Task: estimate the PET-MAD (a learned potential) result for the Σ3(112) GB in Cu with a vacancy at its large-volume site, in a 2× supercell.
Answer: segregation energy per point defect -0.123 eV, grain-boundary energy γGB 1.20 J/m^2 and GB expansion eGB 0.427 angstrom

Q: What does PET-MAD (a learned potential) give for the Rh Σ19(331) GB with N_i at site 1?
A: The segregation energy per point defect is -0.715 eV, the grain-boundary energy γGB is 0.483 J/m^2 and the GB expansion eGB is 0.575 angstrom.

Task: estimate the PET-MAD (a learned potential) result for a Σ3(112) grain boundary in Cu with O in hole 1.
Answer: segregation energy per point defect -0.814 eV, grain-boundary energy γGB -0.179 J/m^2 and GB expansion eGB 0.556 angstrom

Q: What does r²SCAN (our DFT code, relaxing) give for a Σ5(310) grain boundary in Mo with C in hole 3?
A: The segregation energy per point defect is -2.44 eV, the GB expansion eGB is 0.421 angstrom and the specific grain boundary resistance is 1.729 fΩ m².

Q: What does PET-MAD (a learned potential) give for the C-doped Cu Σ9(221) grain boundary (interstitial sites 1 and 3 + open substitutional site)?
A: The segregation energy per point defect is -0.813 eV, the grain-boundary energy γGB is -1.16 J/m^2 and the GB expansion eGB is 1.19 angstrom.

Task: estimate the PET-OMATPES (a learned potential) result for a Σ9(114) grain boundary in Co with S at interstitial site 1.
Answer: segregation energy per point defect -0.724 eV, grain-boundary energy γGB 0.676 J/m^2 and GB expansion eGB 0.534 angstrom

Q: What does PET-MAD (a learned potential) give for the Σ5(310) Cu GB co-doped with C (interstitial position 1) and S (compact substitutional position)?
A: The segregation energy per point defect is -0.326 eV, the grain-boundary energy γGB is 0.429 J/m^2 and the GB expansion eGB is 1.08 angstrom.

Q: What does PET-OMATPES (a learned potential) give for a Σ5(310) grain boundary in Co, second form, with B in hole 1 and B in hole 2?
A: The segregation energy per point defect is -2.01 eV, the grain-boundary energy γGB is -1.53 J/m^2 and the GB expansion eGB is 0.443 angstrom.

Q: What does PET-MAD (a learned potential) give for a Σ17(530) grain boundary in Mo with a vacancy at the tight site?
A: The segregation energy per point defect is -2.31 eV, the grain-boundary energy γGB is 1.97 J/m^2 and the GB expansion eGB is 0.196 angstrom.

Q: What does PET-MAD (a learned potential, grain ang: 16, relaxed ang: 11) give for the (110) twist boundary (Σ = 3) of copper with S occupying the spacious Cu site?
A: The segregation energy per point defect is -0.396 eV, the grain-boundary energy γGB is 0.53 J/m^2 and the GB expansion eGB is 0.830 angstrom.

Task: estimate the PET-MAD (a learned potential, grain ang: 16, relaxed ang: 12) result for a Σ5(310) grain boundary in W with Cl in hole 3.
Answer: segregation energy per point defect -3.49 eV, grain-boundary energy γGB -1.37 J/m^2 and GB expansion eGB 1.10 angstrom

Q: What does PET-MAD (a learned potential) give for a Σ5(210) grain boundary in Cu with Si in hole 1, in a 2-fold cell?
A: The segregation energy per point defect is -0.333 eV, the grain-boundary energy γGB is 0.785 J/m^2 and the GB expansion eGB is 0.717 angstrom.

Task: estimate the r2SCAN result for the tungsten Σ5(100) twist boundary with interstitial nitrogen at site 2.
Answer: segregation energy per point defect -3.48 eV, grain-boundary energy γGB 1.94 J/m^2, GB expansion eGB 0.316 angstrom and specific grain boundary resistance 1.848 fΩ m²

Task: estimate the PET-MAD (a learned potential) result for a Σ5(210) grain boundary in Ir with H in hole 1 and H in hole 2.
Answer: segregation energy per point defect -0.738 eV and GB expansion eGB 0.660 angstrom

Task: estimate the PET-MAD (a learned potential, grain ang: 18, relaxed ang: 12) result for the Ru (10-13) grain boundary with substitutional S at both the loose and tight sites in a 2-fold supercell.
Answer: segregation energy per point defect -0.0241 eV and GB expansion eGB 0.771 angstrom

Task: estimate the PET-OMATPES (a learned potential) result for a Σ5 twist (100) grain boundary in Co, second form, with B in hole 1 and S in hole 2.
Answer: segregation energy per point defect -2.48 eV, grain-boundary energy γGB -0.954 J/m^2 and GB expansion eGB 0.646 angstrom

Task: estimate the r2SCAN result for a Σ3 (110) twist boundary in molybdenum with sulfur replacing the host atoms at both the large-volume and the small-volume site.
Answer: segregation energy per point defect -1.38 eV, grain-boundary energy γGB -1.39 J/m^2, GB expansion eGB 1.21 angstrom and specific grain boundary resistance 1.006 fΩ m²

Task: estimate the PET-MAD (a learned potential) result for a Σ3(111) grain boundary in Mo with C at interstitial site 1 and O at interstitial site 3.
Answer: segregation energy per point defect -1.48 eV, grain-boundary energy γGB -0.956 J/m^2 and GB expansion eGB 0.957 angstrom

Q: What does r²SCAN (our DFT code, on a learned potential's structure, coarse mesh) give for the Ru(10-12) GB with O_i at site 1?
A: The segregation energy per point defect is -1.91 eV and the grain-boundary energy γGB is -0.801 J/m^2.

Task: estimate the PET-MAD (a learned potential) result for a Σ = 9 (114) CSL boundary in tungsten with the atom at the expanded site replaced by silicon.
Answer: segregation energy per point defect -1.50 eV and GB expansion eGB 0.814 angstrom

Q: What does PET-MAD (a learned potential) give for a (10-14) grain boundary in Ru (structure 2) with a vacancy at the tight site in a 3-fold supercell?
A: The segregation energy per point defect is -1.31 eV, the grain-boundary energy γGB is 1.77 J/m^2 and the GB expansion eGB is 0.266 angstrom.

Q: What does PET-MAD (a learned potential) give for a Σ5(210) grain boundary in Ir with its tight atom taken out, in a 2-fold cell?
A: The segregation energy per point defect is -0.162 eV, the grain-boundary energy γGB is 2.08 J/m^2 and the GB expansion eGB is 0.675 angstrom.

Task: estimate the PET-OMATPES (a learned potential) result for a Σ7(123) grain boundary in Co, second form, with S in hole 1 and P in hole 2.
Answer: segregation energy per point defect -1.58 eV, grain-boundary energy γGB -0.654 J/m^2 and GB expansion eGB 1.13 angstrom

Q: What does LDA (VASP) give for a Σ5(210) grain boundary in Co with C at interstitial site 1 and substitutional P at the tight site (2-fold supercell)?
A: The segregation energy per point defect is -0.314 eV and the grain-boundary energy γGB is 1.21 J/m^2.

Q: What does r²SCAN (our DFT code, on a learned potential's structure, mesh ang: 32) give for a Σ5(210) grain boundary in Rh with Si in hole 1 and Si in hole 2?
A: The segregation energy per point defect is -0.649 eV and the grain-boundary energy γGB is 0.207 J/m^2.

Q: What does PET-MAD (a learned potential) give for a Σ27(115) grain boundary in Co with its tight atom taken out?
A: The segregation energy per point defect is -1.87 eV, the grain-boundary energy γGB is 1.21 J/m^2 and the GB expansion eGB is 0.193 angstrom.

Q: What does PET-MAD (a learned potential) give for a Σ17(410) grain boundary in Mo, second form, with S for its roomy atom and C for its tight atom?
A: The segregation energy per point defect is -1.87 eV and the GB expansion eGB is 0.660 angstrom.

Q: What does PET-MAD (a learned potential) give for a Σ5(210) grain boundary in Cu (second structure) with C at interstitial site 2 and O substituted at the loose site?
A: The segregation energy per point defect is -0.7 eV, the grain-boundary energy γGB is 0.272 J/m^2 and the GB expansion eGB is 0.857 angstrom.

Task: estimate the PET-MAD (a learned potential) result for the Rh Σ5(210) GB with interstitial B (site 1) and substitutional S (large-volume site).
Answer: segregation energy per point defect -0.922 eV and GB expansion eGB 1.54 angstrom

Q: What does PET-MAD (a learned potential) give for the (110) twist grain boundary (Σ = 3) of Mo containing interstitial impurities, S in cavity 1 and O in cavity 2?
A: The segregation energy per point defect is -1.52 eV and the GB expansion eGB is 0.894 angstrom.

Task: estimate the PET-MAD (a learned potential) result for a Σ5(310) grain boundary in Mo with B in hole 1 and S for its roomy atom.
Answer: segregation energy per point defect -1.77 eV, grain-boundary energy γGB -1.96 J/m^2 and GB expansion eGB 1.27 angstrom

Task: estimate the r²SCAN (our DFT code, relaxing) result for a (20-21) ruthenium grain boundary with oxygen and hydrogen in interstices 1 and 3, respectively, and chlorine replacing the host atom at the spacious site.
Answer: segregation energy per point defect -1.31 eV, GB expansion eGB 1.17 angstrom and specific grain boundary resistance 1.077 fΩ m²